formula & symmetry & case & functional & remark & result & lab value \\
\hline
Zr4Sn2CN & P-3m1 & - & DFT (PBEsol) & without LO-TO splitting & maximum zone-center phonon frequency (no LO-TO splitting) 580 1/cm & - \\
BaTi2Nb2O6 & P4/mmm & - & HSE06 hybrid DFT & - & calculated E_LUMO − E_HOMO 0.036 eV & - \\
orthorhombic PtV5C2 & Immm & - & r²SCAN+rVV10 & - & E_form -0.53 eV/atom & - \\
monoclinic GaZr2Hf2Si & C2 & - & HSE06 hybrid DFT & - & E_form -0.66 eV/atom & - \\
bcc Cr (311) & - & thickness t = 5.5 Å & HSE06 hybrid DFT & - & calculated band gap 0.00 eV & bulk Cr (bcc, Im-3m): band gap 0 eV (a metal, no gap) \\
tetragonal CuRh8 (100) & I4/mmm & thickness t = 8.0 Å & HSEsol & doubtful: it includes the strain energy of another functional's geometry & γ_surf 2.61 J/m2 & - \\
LaSF & P-6m2 & (11-20) surface, 4.1 Å film & HSE12s & - & ionisation energy 7.50 eV & - \\
monoclinic SnCo4Hf8Sb3 & Cm & - & r2SCAN meta-GGA & - & mean interatomic distance between tin and its 9 nearest neighbouring atoms 2.897 Å; mean interatomic distance between antimony and its 9 nearest neighbouring atoms 2.901 Å & - \\
tetragonal Ga3PtBa & I4mm & neutral point defect V_Pt, 25-atom supercell, elemental reference states & PET-OMat-S (machine-learned potential) & - & E_form 2.09 eV & - \\
Al2NiTi & - & (001) thin film, with a thickness of about 12 Å, orientation given in the ordered crystal's own axes & DFT (PBEsol) & - & work function φ 4.07 eV & - \\
tetragonal CdFe2Mn & P4/mmm & point defect Mg_Mn, on 1 of 8 sublattice sites & PBEsol+DMFT & - & long-time d-shell moment in the paramagnet (maximum over sites) 3.551 μ_B; instantaneous d-shell moment (maximum over sites) 3.686 μ_B & - \\
rhombohedral Nb2TaC2 & R-3m & substitutional vanadium on the Nb site, on 1 of 14 sublattice sites & DFT (PBEsol) & - & energy of substitution 0.30 eV & - \\
Au2ZnAl2 & Pmmn & - & r²SCAN+rVV10+SOC & doubtful: it includes the strain energy of another functional's geometry & E_form -0.38 eV/atom & - \\
monoclinic In4PdLa & P21/m & point defect Ga_In (6-fold site), on 1 of 16 sublattice sites & rev-vdW-DF2 & doubtful: it includes the strain energy of another functional's geometry & energy of substitution 0.14 eV & - \\
monoclinic Zn2Si2PSbAs2 & C2 & - & PBEsol+D3(BJ) & - & E_form -0.03 eV/atom & - \\
tetragonal AuRu2Nb2 & P4/mbm & - & r2SCAN meta-GGA & - & D(E) averaged from about 0.4 eV below to about 0.4 eV above EF 0.609 states/eV per atom & - \\